DFT results

* amorphous InGaZnO4 surface with OH at an areal density of 6.9 nm⁻², surface O atom (bonded to Ga and In, and to Al of the adsorbate; 0.4 Å below the adsorbate-free surface's top heavy atom; one of 2 alike) beside the adsorbed product of the step O-H* + O-AlMe2* → (O)2AlMe* + CH4 (earlier: AlMe3 monomer binds at O-H and loses Me as CH4), surface coverage 0.86 nm⁻²: r2SCAN+rVV10 (remark: one small patch, and a learned potential made the glass; the surface is metastable, as it has a lower form; the product may have lower forms) length of the O–Ga bond 1.89 Å, length of the O–In bond 2.06 Å, interatomic distance of the O-Al bond (substrate to adsorbate) 1.83 Å